First-principles data

PNi2GaO6 [R3, no. 146]
functional: vdW-DF-cx+U
largest on-site spin moment: 1.774 μ_B

CrOCl, atomically thin sheet, uniaxial strain εyy = +1%, y in-plane and ⊥ shortest lattice vector
functional: r²SCAN
largest on-site spin moment: 2.916 μ_B
strain energy per atom: 1.114 meV per atom
σ2D (uniaxial, tensile positive): 1.871 N/m